V_Ag⁰ in Ag₂CdS₂Se₂Sn (space group C2) (32-site supercell) was studied in hybrid DFT (HSE06), where its calculated widest gap near the Fermi level equals 1.178 eV and its calculated gap between filled and empty levels equals 0.000 eV.
Within DFT-PBEsol, BCu₂GaS₂Se₂ (space group Ama2) is found to have an energy of mixing from Cu2GaBSe4 and Cu2GaBS4 in the Ama2 structure of 7.25 meV/atom.
V_Mg⁰ (site 5 of 5) in BiInMg₁₄ (space group P4/mmm) (32-atom supercell, referenced to the pure elements) was studied in DFT (r2SCAN), where its formation energy equals 0.62 eV.
The (110) surface of In2PBi (space group I-42d) (8.9 Å film) was studied in hybrid DFT (HSE06), where its calculated band gap equals 1.21 eV.
Br_O in zinc silicate-II (1 out of 16) was studied in MACE-MPA-0+D3(BJ) (machine-learned potential), where its substitution energy equals 3.55 eV.
Within DFT (r2SCAN), Fe₂GeO₅ (space group Cmcm) is found to have a lattice constant a of 3.722 Å, a lattice constant b of 9.854 Å, a lattice constant c of 9.705 Å, a density of 4.933 g/cm³, a mean distance to the nearest neighbour of 1.888 Å and a shortest distance between two atoms of 1.828 Å.
C₂Co₃O₁₀Se₂ (space group C2/m) was studied in TM, where its largest spin moment on one atom equals 2.663 μB.
Within DFT-PBEsol, a (0001)-oriented NiSbSn surface (space group R3̄m) (7.0 Å thick film) is found to have a surface energy of 0.51 J/m².